{"formula": "Pb3MgS4", "sg": "Pmm2", "xc": "r2SCAN meta-GGA", "hole mass (harmonic mean over directions) [m_e]": 0.189}
{"formula": "Cr3Ir", "sg": "Pm-3n, cubic", "case": "at 15 GPa", "xc": "rMS-RPBEl", "density of states within about 0.2 eV of the Fermi level [states/eV per atom]": 1.333}
{"formula": "UPdAs2", "sg": "P4/nmm", "xc": "optB86b-vdW+U", "theoretical band gap [eV]": 0.00}
{"formula": "KLuO2", "sg": "P63/mmc", "case": "at 20 GPa", "xc": "DFT (PBEsol)", "volume [Å³ per atom]": 12.8}
{"formula": "Mg4SiGe3P2As6", "sg": "P1, triclinic", "case": "+1.5% uniaxial strain along [001]", "xc": "r2SCAN meta-GGA", "longest distance from As to its first shell of neighbours [Å]": 2.656, "mean transverse strain [%]": -0.511}
{"formula": "IrCo4", "sg": "I4/m", "xc": "DFT (PBEsol)", "density of states within about 0.2 eV of the Fermi level [states/eV per atom]": 1.646, "spin polarisation near the Fermi level [%]": -4.34, "largest spin moment on one atom [μB]": 1.221, "magnetocrystalline anisotropy (positive for an easy axis) [meV/atom]": 1.141, "magnetocrystalline anisotropy per volume (positive for an easy axis) [MJ/m³]": 16.58, "orbital moment of the most magnetic element [μB]": 0.089}
{"formula": "α-cristobalite germanium oxide", "sg": "P41212, tetragonal", "case": "+3.6% shear strain between [100] and [001]", "xc": "DFT (PBEsol)", "hole mass (harmonic mean over directions) [m_e]": 2.711, "energy relative to the unstrained cell [meV/atom]": 2.621, "shear stress [GPa]": 1.569}
{"formula": "Li2OsRuF12", "sg": "C2, monoclinic", "xc": "DFT (PBEsol)", "remark": "doubtful: a missing or small moment may come from starting with too little spin, or none", "theoretical band gap [eV]": 0.00}
{"formula": "B2 MnPd", "sg": "Pm-3m, cubic", "case": "+2.4% biaxial strain in the (001) plane, other dimensions held", "xc": "DFT (PBEsol)", "remark": "not the ground state", "magnetic moment [μB per atom]": 2.21}
{"formula": "KTlO", "sg": "C2/m", "xc": "HSE12s", "theoretical smallest direct gap [eV]": 2.585}
{"formula": "Ti3AlTe6", "sg": "R-3, rhombohedral", "xc": "vdW-DF-cx", "remark": "doubtful: it includes the strain energy of another functional's geometry", "formation energy [eV per atom]": -0.61}
{"formula": "MoCu5", "sg": "P-62m", "xc": "optB88-vdW", "density of states within about 0.2 eV of the Fermi level [states/eV per atom]": 0.521}
{"formula": "LiCd2GaS4", "sg": "I-4, tetragonal", "case": "+3% biaxial strain in the (001) plane", "xc": "HSE06 hybrid DFT", "lattice constant a [Å]": 5.813, "lattice constant c [Å]": 10.90, "density [g/cm³]": 3.874, "mean distance to the nearest neighbour [Å]": 2.386, "shortest distance from S to its first shell of neighbours [Å]": 2.302, "longest distance from S to its first shell of neighbours [Å]": 2.590}
{"formula": "AgCu2AsSe3S", "sg": "Cm, monoclinic", "xc": "DFT (PBEsol)", "volume [Å³ per atom]": 21.4}
{"formula": "R-niobia", "case": "+2.4% uniaxial strain along [001], other dimensions held", "measured": "unstrained Nb2O5 (orthorhombic, Pbam): band gap = 3.5 eV", "xc": "HSE06 hybrid DFT", "theoretical smallest direct gap [eV]": 4.579, "energy relative to the unstrained cell [meV/atom]": 4.387, "uniaxial stress, positive in tension [GPa]": 4.204}
{"formula": "In4NSb3", "sg": "R3m", "xc": "r2SCAN meta-GGA", "volume [Å³ per atom]": 30.0}
{"formula": "TaWCo6", "sg": "Pmm2, orthorhombic", "case": "+2% biaxial strain in the (001) plane", "xc": "DFT (PBEsol)", "magnetic moment [μB per atom]": 0.33}
{"formula": "Zr4WMn5", "sg": "P4/mmm, tetragonal", "xc": "PBEsol+DMFT", "largest lasting moment of a d shell in the paramagnet [μB]": 0.808, "largest instantaneous moment of a d shell [μB]": 2.071, "mass enhancement of the quasiparticles": 1.508}
{"formula": "TaNiPd", "sg": "Pmmn, orthorhombic", "xc": "r2SCAN meta-GGA", "density [g/cm³]": 13.28, "mean distance to the nearest neighbour [Å]": 2.602, "lattice constant a [Å]": 3.228, "lattice constant b [Å]": 8.171, "lattice constant c [Å]": 6.562, "mean distance from the Ta site to its 12 nearest neighbours [Å]": 2.762}
{"formula": "Co3Ni7", "sg": "Amm2, orthorhombic", "case": "+2% uniaxial strain along [100]", "xc": "DFT (PBEsol)", "longest distance from Ni to its first shell of neighbours [Å]": 2.485, "mean transverse strain [%]": -0.682}
{"formula": "MnAl2TiO6", "sg": "R3, rhombohedral", "case": "-1% biaxial strain in the (0001) plane", "xc": "SevenNet-l3i5 (machine-learned potential)", "remark": "not the ground state", "energy relative to the unstrained cell [meV/atom]": 2.672, "mean in-plane stress, positive in tension [GPa]": -4.406}
{"formula": "Ga3AlPAs3", "sg": "P3m1, trigonal", "xc": "HSE12s", "theoretical smallest direct gap [eV]": 1.718}
{"formula": "Re3Pt12Cu", "sg": "P4/mmm, tetragonal", "xc": "DFT (PBEsol)", "volume [Å³ per atom]": 14.7}
{"formula": "VFe2Ge", "sg": "I4/mmm, tetragonal", "xc": "OFR2", "magnetic moment [μB per atom]": 0.23}